Ti₂Ge₃Si (C222₁), Cr as a dilute alloying solute | DFT (PBEsol) | ΔH_sol(Cr on Ti site) -0.05 eV | solution energy of Cr on the Ti site at saturation 0.95 eV | misfit volume of substitutional chromium on the titanium sublattice -6.3 Å^3